First-principles data

pristine amorphous Al2O3, etch step (*Br)(*O)(*OH)2AlBr2 → the surface without it + AlBr3(g) (AlBr3 leaving; once the site has reacted with 3 HBr), at the Al that starts bonded to O at 1.86, O at 1.92, O at 1.96, Br at 2.42, Br at 2.60 and Br at 2.65 Å, whose 1.92 Å bond breaks, whose 1.86 Å bond breaks, whose 1.96 Å bond breaks, 1.11 nm² cell | HSE06-D3(BJ)//r²SCAN+rVV10 (remark: one patch of a glass that a learned potential made; the saddle covers only part of the step; the saddle may be that of another motion) | computed electronic gap of the thin slab model at the TS geometry, counting surface states 4.84 eV